Simulation summary

Ga₃O₃N (R-3m, rhombohedral) by r2SCAN+rVV10 => cell volume per atom 10 A^3/atom
SrZn2As2 (P-3m1) by HSE06 hybrid DFT => cell volume per atom 23 A^3/atom